a-InGaO (In:Ga = 1:2), In atom (with a share of the trapped electrons; neighbours O at 2.10, 2.10 and 2.19 Å; nearest metal Ga at 2.67 Å; 1.67 Å from the defect) at an O vacancy (charge 0; the missing O was bonded to 1 In and 2 Ga; nearest metals In at 1.7 Å, Ga at 1.8 Å, Ga at 2.8 Å, Ga at 3.1 Å and In at 3.3 Å)
functional: r2SCAN
remark: not checked against measurements; a learned potential made the glass; includes a lasting rearrangement of the glass; with the core hole its sign may differ
initial-state In 1s core-level shift (CLS) from the mean In binding energy in the defect-free film: 0.43 eV
ΔEB(In 1s, initial state) with respect to the same site in the defect-free cell: 0.34 eV

a-InZnO (In:Zn = 2:1), In atom (bonded to 6 O; 3.96 Å from the defect) at an O vacancy (charge +2; the missing O was bonded to 3 In; nearest metals In at 2.1 Å, In at 2.5 Å, In at 2.8 Å, Zn at 3.0 Å and Zn at 3.3 Å)
functional: r2SCAN
remark: not checked against measurements; a learned potential made the glass; includes a lasting rearrangement of the glass; without the cell's charged background, about 0.2 eV higher per unit of positive charge; with the core hole its sign may differ
initial-state In 1s core-level shift (CLS) from the mean In binding energy in the defect-free film: 0.39 eV
ΔEB(In 1s, initial state) with respect to the same site in the defect-free cell: 0.04 eV

amorphous In-Ga-Zn oxide (In:Ga:Zn = 3:2:1), In atom (bonded to 5 O; 3.19 Å from the defect) at interstitial H (charge -1; as a hydroxyl; nearest metals Ga at 2.3 Å, Zn at 2.6 Å, In at 2.7 Å, Ga at 2.7 Å and Ga at 3.0 Å)
functional: r2SCAN
remark: not checked against measurements; a learned potential made the glass; it may ionize in a larger cell; metals trap two of the electrons, and in HSE06 such forms are almost never as stable as charge +1; without the cell's charged background, about 0.2 eV higher per unit of positive charge; with the core hole its sign may differ
initial-state In 1s core-level shift (CLS) from the mean In binding energy in the defect-free film: 0.03 eV
ΔEB(In 1s, initial state) with respect to the same site in the defect-free cell: 0.20 eV

amorphous In-Ga-Zn-O (In:Ga:Zn = 2:1:2), In atom (bonded to 6 O; to 7 O without the defect; 3.52 Å from the defect) at interstitial H (charge -1; as H on metal; nearest metals Zn at 1.7 Å, Zn at 1.7 Å, In at 3.2 Å, In at 3.2 Å and Zn at 3.5 Å)
functional: r2SCAN
remark: not checked against measurements; a learned potential made the glass; usually not the lowest form at this charge; without the cell's charged background, about 0.2 eV higher per unit of positive charge; with the core hole its sign may differ
initial-state In 1s core-level shift (CLS) from the mean In binding energy in the defect-free film: 0.05 eV
ΔEB(In 1s, initial state) with respect to the same site in the defect-free cell: 0.11 eV

a-InZnO (In:Zn = 5:1), In atom (bonded to 5 O; to 6 O without the defect; 2.66 Å from the defect) at an O vacancy (charge +2; the missing O was bonded to 4 In; nearest metals In at 2.3 Å, In at 2.7 Å, In at 2.7 Å, In at 2.9 Å and In at 3.5 Å)
functional: r2SCAN
remark: not checked against measurements; a learned potential made the glass; includes a lasting rearrangement of the glass; without the cell's charged background, about 0.2 eV higher per unit of positive charge; with the core hole its sign may differ
initial-state In 1s core-level shift (CLS) from the mean In binding energy in the defect-free film: -0.22 eV
ΔEB(In 1s, initial state) with respect to the same site in the defect-free cell: 0.28 eV

amorphous In-Ga oxide (In:Ga = 3:1), In atom (bonded to 6 O; to 7 O without the defect; 2.42 Å from the defect) at an O vacancy (charge 0; the missing O was bonded to 4 In; nearest metals In at 1.8 Å, In at 2.0 Å, In at 2.4 Å, In at 2.6 Å and In at 3.3 Å)
functional: r2SCAN
remark: not checked against measurements; a learned potential made the glass; it may ionize in a larger cell; with the core hole its sign may differ
initial-state In 1s core-level shift (CLS) from the mean In binding energy in the defect-free film: 0.01 eV
ΔEB(In 1s, initial state) with respect to the same site in the defect-free cell: 0.16 eV

amorphous In-Ga-Zn-O (In:Ga:Zn = 2:1:3), In atom (bonded to 6 O; 2.61 Å from the defect) at interstitial H (charge +1; as a hydroxyl; nearest metals Zn at 2.4 Å, Zn at 2.4 Å, In at 2.5 Å, In at 2.6 Å and In at 2.7 Å)
functional: r2SCAN
remark: not checked against measurements; a learned potential made the glass; without the cell's charged background, about 0.2 eV higher per unit of positive charge; with the core hole its sign may differ
initial-state In 1s core-level shift (CLS) from the mean In binding energy in the defect-free film: -0.28 eV
ΔEB(In 1s, initial state) with respect to the same site in the defect-free cell: 0.11 eV

amorphous In-Ga-Zn-O (In:Ga:Zn = 5:1:6), In atom (bonded to 6 O; 2.54 Å from the defect) at interstitial H (charge +1; as a hydroxyl; nearest metals Zn at 2.2 Å, In at 2.5 Å, Zn at 2.5 Å, In at 2.5 Å and In at 2.6 Å)
functional: r2SCAN
remark: not checked against measurements; a learned potential made the glass; without the cell's charged background, about 0.2 eV higher per unit of positive charge; with the core hole its sign may differ
initial-state In 1s core-level shift (CLS) from the mean In binding energy in the defect-free film: -0.30 eV
ΔEB(In 1s, initial state) with respect to the same site in the defect-free cell: 0.13 eV

a-InGaZnO4 model prepared by cooling at 3 K/ps, In atom (bonded to 5 O; 3.74 Å from the defect) at an O vacancy holding one H (charge +1; as H on metal; the missing O was bonded to 1 In, 1 Ga and 1 Zn; nearest metals Zn at 1.8 Å, In at 2.0 Å, Ga at 2.5 Å, Ga at 3.3 Å and In at 3.7 Å)
functional: r2SCAN
remark: not checked against measurements; a learned potential made the glass; without the cell's charged background, about 0.2 eV higher per unit of positive charge; with the core hole its sign may differ
initial-state In 1s core-level shift (CLS) from the mean In binding energy in the defect-free film: -0.47 eV
ΔEB(In 1s, initial state) with respect to the same site in the defect-free cell: 0.05 eV

amorphous In-Ga-Zn-O (In:Ga:Zn = 3:1:2), In atom (bonded to 6 O; 3.87 Å from the defect) at an O vacancy (charge 0; the missing O was bonded to 1 In and 2 Zn; nearest metals Zn at 1.7 Å, Zn at 1.8 Å, In at 1.8 Å, In at 3.2 Å and Ga at 3.5 Å)
functional: r2SCAN
remark: not checked against measurements; a learned potential made the glass; with the core hole its sign may differ
initial-state In 1s core-level shift (CLS) from the mean In binding energy in the defect-free film: 0.18 eV
ΔEB(In 1s, initial state) with respect to the same site in the defect-free cell: -0.04 eV

amorphous In-Ga-Zn-O (In:Ga:Zn = 4:1:1), In atom (bonded to 5 O; to 6 O without the defect; 2.37 Å from the defect) at an O vacancy (charge +2; the missing O was bonded to 3 In; nearest metals In at 2.3 Å, In at 2.4 Å, In at 2.8 Å, In at 3.6 Å and In at 3.6 Å)
functional: r2SCAN
remark: not checked against measurements; a learned potential made the glass; includes a lasting rearrangement of the glass; without the cell's charged background, about 0.2 eV higher per unit of positive charge; with the core hole its sign may differ
initial-state In 1s core-level shift (CLS) from the mean In binding energy in the defect-free film: 0.01 eV
ΔEB(In 1s, initial state) with respect to the same site in the defect-free cell: 0.57 eV

a-InZnO (In:Zn = 1:3), In atom (bonded to 6 O; 3.59 Å from the defect) at interstitial H (charge -1; as H on metal; nearest metals Zn at 1.6 Å, In at 1.9 Å, Zn at 2.4 Å, Zn at 3.1 Å and Zn at 3.4 Å)
functional: r2SCAN
remark: not checked against measurements; a learned potential made the glass; usually not the lowest form at this charge; without the cell's charged background, about 0.2 eV higher per unit of positive charge; with the core hole its sign may differ
initial-state In 1s core-level shift (CLS) from the mean In binding energy in the defect-free film: 0.38 eV
ΔEB(In 1s, initial state) with respect to the same site in the defect-free cell: 0.07 eV